silicon-doped InP (F-43m) with a dopant concentration of 7.3×10²⁰ atoms/cm³ (3.7% of the indium replaced), neutral dopants in a periodic supercell, lattice constants fixed at the undoped r2SCAN+rVV10 values, without SOC | DFT (r2SCAN) (remark: not checked against measurements) | change in VBM energy due to doping, with the host atom cores as reference: -0.058 eV | valence-band-edge spectral weight after doping: 95 % | Si-projected weight of the valence-band edge: 0.3 % | CBM shift upon doping, with host-core alignment: -0.201 eV | spectral weight retained by the conduction band edge: 81 % | Si share of the CB edge: 5.3 %
normal near-interface C-C bond in model 4 of the polar-face SiO2/4H-SiC stack, depth 1.1 Å in the 4H-SiC, SiO2 on Si-face (0001), interface 1 | HISS (remark: one site in one model; the defect moves or rebonds away from this site; the same calculation in HSE06 missed its lab check) | +2/0 CTL referenced to the 4H-SiC VBM: 0.29 eV